First-principles data

We ran r²SCAN on In3AlS6 [R3] and found that its electron effective mass m* is 0.13 m_0. We ran DFT-LDA on SnSb₂Se₂Te₂ [R3m] and found that its volume is 28.9 Å3/atom. When a film, in (112̄0) orientation, of AuCd intermetallic (about 8 Å thick) is calculated with GGA-PBEsol, the cell parameter a is 4.639 Å, the cell parameter along the b axis is 5.226 Å, the nearest-neighbor distance averaged over all atoms is 2.809 Å and the thickness excluding van der Waals radii is 6.223 Å. We ran GGA-PBEsol on barium strontium silicide (BaSrSi₄) [I4̄m2] and found that its volume is 23.5 Å3/atom.